{"formula": "β-As₂Ni", "case": "+3.6% uniaxial strain along [010]", "xc": "DFT-PBE", "density of states within about 0.2 eV of the Fermi level [states/eV per atom]": 0.423}
{"formula": "Ba₂O₆ScTa", "sg": "P4/mmm, No. 123", "xc": "PET-OMat-S (machine-learned potential)", "elastic constant C44 [GPa]": 87.41, "Poisson's ratio (Hill average)": 0.236, "longitudinal speed of sound in a polycrystal [km/s]": 6.182, "transverse speed of sound in a polycrystal [km/s]": 3.636, "elastic Debye temperature [K]": 493.0}
{"formula": "RuCoNiAl6", "sg": "P-3m1", "case": "-1% biaxial strain in the (0001) plane", "xc": "PET-OMat-S (machine-learned potential)", "volume [Å³ per atom]": 16}
{"formula": "double perovskite AgAsCl₆Cs₂", "case": "+1.2% uniaxial strain along [001]", "xc": "DFT-PBEsol", "energy relative to the unstrained cell [meV/atom]": 0.578, "uniaxial stress, positive in tension [GPa]": 0.538}